DFT results

Within DFT-r2SCAN, the (111) surface of NaLaPd2 (Fm-3m) is found to have a surface energy of 0.71 J/m2.
The (001) surface of Ta2Pt (P4/nmm) was studied in DFT-r2SCAN, where its surface energy equals 2.05 J/m2.
Within r2SCAN+rVV10, a (100)-oriented hexagonal barium digermanide surface (P6/mmm) is found to have a surface energy of 0.53 J/m2.
Within DFT-r2SCAN, a (11-20)-oriented hexagonal Sm3Ni2RuAl3 surface (P-62m) (no spin) is found to have a surface energy of 1.34 J/m2.
Within DFT-r2SCAN, a (10-13)-oriented hexagonal CaCdSi surface (P63/mmc) is found to have a surface energy of 0.91 J/m2.
Within r2SCAN+rVV10, a (001)-oriented monoclinic LaNCl surface (C2/m) is found to have a surface energy of 0.22 J/m2.
Within DFT-PBE, a (001)-oriented monoclinic ThNi surface (P21/m) (no spin) is found to have a surface energy of 1.13 J/m2.
Within DFT-PBE, the (001) surface of Cs2Cu5Au13 (C2/m) (another cut) is found to have a surface energy of 0.36 J/m2.
Within DFT-PBE, the (0001) surface of LaGa2 (P6/mmm) is found to have a surface energy of 1.21 J/m2.
Within r2SCAN+rVV10, a (112)-oriented tetragonal CuTcO4 surface (I-4) is found to have a surface energy of 0.35 J/m2.
Within r2SCAN+rVV10, a (001)-oriented tetragonal CsZn2As2 surface (I4/mmm) is found to have a surface energy of 0.41 J/m2.
a (11-20)-oriented hexagonal ThBe2 surface (P6/mmm) was studied in DFT-r2SCAN, where its surface energy equals 1.67 J/m2.